Calculated properties

- rock-salt caesium hydride, ion: H, by: vacancy: the learned potential PET-MAD (on structures that it relaxed and DFT didn't) vacancy-mediated H migration barrier (MLIP) 0.35 eV, H vacancy migration barrier for 3D diffusion (machine-learning potential) 0.35 eV